Computed values

Ga8Te3Se3S2 (Pm) was studied in r²SCAN+D3(BJ), where its E_f equals -0.58 eV/atom.
Ga3AlAs2Sb2 (R3m) (ε_biax = +0.75% in the (0001) plane) was studied in MACE-MPA-0 (machine-learned potential), where its ΔE vs. the undeformed cell equals 1.040 meV/atom and its mean in-plane stress (negative in compression) equals 0.813 GPa.
Zr4CP4 (I4/mmm) (ε_biax = +1.5% in the (001) plane) was studied in SevenNet-0 (machine-learned potential) (remark: without LO-TO splitting), where its highest phonon wavenumber at q = 0 (without LO–TO splitting) equals 362 1/cm.
La2NiSiS6 (P4/mmm) (under an applied pressure of 5 GPa) was studied in DFT-PBEsol, where its lattice parameter a equals 4.465 Å, its cell parameter along the c axis equals 8.888 Å, its density equals 5.220 g cm⁻³ and its average nearest-neighbour interatomic distance equals 2.394 Å.